Computed values

crystal & system & functional & remark & result \\
\hline
reaction Ru(cod)(CO)3* → Ru(cod)(CO)2* + CO* on Ru(0001) precovered with 7.5 CO per nm² & 1.59 nm² cell, cod: 1,5-cyclooctadiene & RPBE//rev-vdW-DF2 & the top lies below the separated reactants or products & E$_a$,app (from the gas-phase reactant) 0.71 eV \\
reaction Rh(C2H4)2(acac)* → Rh(C2H4)(acac)* + C2H4* on Rh(111) precovered with 5.7 NH per nm² & 1.57 nm² cell, acac: acetylacetonate & r2SCAN+rVV10//rev-vdW-DF2 & the same calculation in rev-vdW-DF2 missed its lab check on clean surfaces' barriers; the barrier may be far too high, as the path may not begin at the reactant's lowest pose; any barrier to entering the layer is left out; DFT didn't follow the whole path; the slab's lower magnetic state isn't used & E$_a$,app (from the gas-phase reactant) -0.52 eV \\
the reaction Cu(P(CH3)3)(acac)* → Cu(acac)* + P(CH3)3* on Al-terminated θ-CuAl2(001) precovered with 2.7 CH3CH(CH2)CH3 per nm² & 1.83 nm² cell, acac: acetylacetonate & r2SCAN+rVV10//rev-vdW-DF2 & the same calculation in rev-vdW-DF2 missed its lab check on clean surfaces' barriers; the saddle has no imaginary mode on a rigid slab; the surface itself rearranges; the search may have missed a lower arrangement of the layer; further bonds break past the saddle & E$_a$,app (from the gas-phase reactant) -3.14 eV \\
the reaction Co(iPr-amd)2* → Co(CH3CH(CH2)NC(CH3)NCH(CH3)CH3)(iPr-amd)* + H* on Co/Si-terminated CoSi(100) precovered with 3.8 I per nm² & 1.56 nm² cell, iPr-amd: N,N'-diisopropylacetamidinate & RPBE//rev-vdW-DF2 & the barrier may be too high, as the path starts above the reactants' lowest state; the search may have missed a lower arrangement of the layer; any barrier to entering the layer is left out; may be bound too weakly, as this method favours another spin & E$_a$,app (from the gas-phase reactant) 2.10 eV \\
reaction Ir(MeCp)(cod)* → Ir(MeCp)* + cod* on Ir(211) precovered with 7.7 O per nm² & 1.82 nm² cell, cod: 1,5-cyclooctadiene & RPBE//rev-vdW-DF2 & DFT didn't follow the whole path & E$_a$,app (from the gas-phase reactant) 0.53 eV \\
bond cleavage in SiH$_2$Cl$_2$* forming SiH$_2$Cl* + Cl* on Si-terminated tetragonal WSi$_2$(112) after preadsorption of 8.0 Cl atoms nm⁻² & 1.24 nm² cell & optB88-vdW//rev-vdW-DF2 & the same calculation in rev-vdW-DF2 missed its lab check on clean surfaces' barriers; the layer has a lower arrangement that the search missed; the barrier may be too high, as the path starts above the reactants' lowest state; the surface itself rearranges; counts from the reactant's rearranged layer; the top may be too high, as its layer is in a higher form than the reactant's; may include a further rebuilding of the surface & E$_a$,app (from the gas-phase reactant) 1.79 eV; coverage-induced shift of the transition-state energy from its clean-surface value, both relative to the gas phase 1.77 eV \\
SiHCl$_3$* dissociation into SiCl$_3$* and H* on Si-terminated TaSi$_2$(10$\bar{1}$2) with 15.7 preadsorbed F atoms per nm² & 1.53 nm² cell & rev-vdW-DF2 & this method missed its lab check on clean surfaces' barriers; the layer has a lower arrangement that the search missed; the surface itself rearranges; counts from the reactant's rearranged layer; the top may be too high, as its layer is in a higher form than the reactant's; the search may have missed a lower arrangement of the layer; may include a further rebuilding of the surface & E$_a$,app (from the gas-phase reactant) 1.67 eV \\
reaction Ti(CH3CH(CH3)O)4* → Ti(CH3CH(CH3)O)3(CH3C(CH3)O)* + H* on Si-terminated C54-TiSi2(111) precovered with 17.6 Ti per nm² & 1.82 nm² cell & rev-vdW-DF2 & this method missed its lab check on clean surfaces' barriers; the surface itself rearranges; only an estimate, as no saddle converged & E$_a$,app (from the gas-phase reactant) -4.96 eV; coverage-induced shift of the transition-state energy from its clean-surface value, both relative to the gas phase -4.19 eV \\
the reaction Al(CH3)2Cl* → Al(CH3)Cl* + CH3* on Al/Ni-terminated NiAl(110) precovered with 1.2 iPr-dad per nm² & 1.64 nm² cell, iPr-dad: 1,4-diisopropyl-1,4-diazabutadiene & RPBE//rev-vdW-DF2 & - & E$_a$,app (from the gas-phase reactant) 0.61 eV \\
bond-breaking step MoOCl$_4$* → MoCl$_4$* + O* on aluminum-precovered molybdenum (110), 14.3 Al nm⁻² & 1.12 nm² cell & rev-vdW-DF2 & this method missed its lab check on clean surfaces' barriers; the saddle has no imaginary mode on a rigid slab & E$_a$,app (from the gas-phase reactant) -3.78 eV; coverage-induced shift of the transition-state energy from its clean-surface value, both relative to the gas phase 2.14 eV \\
reaction Ru(acac)2(CO)2* → Ru(acac)(CO)2* + acac* on Al/Ru-terminated RuAl(110) & acac: acetylacetonate & RPBE//rev-vdW-DF2 & DFT didn't follow the whole path & E$_a$,app (from the gas-phase reactant) 0.79 eV \\
the reaction Al(CH3)2Cl* → Al(CH3)2* + Cl* on Al/Sc-terminated Al3Sc(111) precovered with 5.2 I per nm² & 1.16 nm² cell & optB88-vdW//rev-vdW-DF2 & the same calculation in rev-vdW-DF2 missed its lab check on clean surfaces' barriers; the saddle has no imaginary mode on a rigid slab; any barrier to entering the layer is left out & E$_a$,app (from the gas-phase reactant) -0.62 eV \\
reaction NiCp(NO)* → Ni(NO)* + (Cp)* on Ni/Si-terminated NiSi(111) precovered with 5.2 CH3 per nm² & 1.16 nm² cell & RPBE//rev-vdW-DF2 & the layer rearranges into a higher form than its reference, and a lower one may exist; a lower path may have been missed & E$_a$,app (from the gas-phase reactant) 2.99 eV \\
reaction Si$_2$H$_6$* → SiH$_3$SiH$_2$* + H* on Si-terminated NiSi$_2$(111) precovered with 7.8 CO per nm² & 1.15 nm² cell & RPBE//rev-vdW-DF2 & the layer has a lower arrangement that the search missed; the surface itself rearranges; counts from the reactant's rearranged layer; the top may be too high, as its layer is in a higher form than the reactant's; the layer is metastable; any barrier to entering the layer is left out; only an estimate, as no saddle converged & E$_a$,app (from the gas-phase reactant) 1.15 eV \\
Si$_2$H$_6$(ads) → SiH$_3$SiH$_2$(ads) + H(ads) on Si-terminated tetragonal MoSi$_2$(112), CO-precovered at 9.7 nm⁻² & 1.24 nm² cell & rev-vdW-DF2 & this method missed its lab check on clean surfaces' barriers; the layer has a lower arrangement that the search missed; the surface itself rearranges; the layer rearranges into a higher form than its reference, and a lower one may exist; may include a further rebuilding of the surface; a lower path may have been missed; any barrier to entering the layer is left out; the top lies below the separated reactants or products & E$_a$,app (from the gas-phase reactant) -0.02 eV \\
decomposition of surface-bound Ti(CH$_3$)Cl$_3$ to surface-bound Ti(CH$_2$)Cl$_3$ and H on Al-terminated Al$_3$Ti(110) bearing an H precoverage of 17.1 per nm² & 1.4 nm² cell & RPBE//rev-vdW-DF2 & the search may have missed a lower arrangement of the layer; a lower path may have been missed; any barrier to entering the layer is left out & E$_a$,app (from the gas-phase reactant) 1.44 eV \\